[RPBE] (31-44) twin in hcp Ti (remark: the same calculation in r2SCAN missed its lab check; may depend on the cell's size): grain boundary energy = 0.770 J/m²
[DFT-r2SCAN] asymmetric 33.6° grain boundary (-2 -13 5)/(-3 -3 2) (Σ33) in L12 Zr3Al (remark: not checked against measurements; a lower structure may exist; may depend on the cell's size): grain boundary energy = 0.96 J/m²
[DFT-r2SCAN] the (20-25)[1-210] symmetric tilt grain boundary in hcp Hf (remark: this method missed its lab check; a lower structure may exist): grain boundary energy = 0.725 J/m², excess volume per area = 0.12 Å
[DFT-r2SCAN] the asymmetric 69° grain boundary (-3 -7 5)/(3 -1 11) in L10 TiAl (remark: not checked against measurements; sensitive to the k-points): grain boundary energy = 1.25 J/m²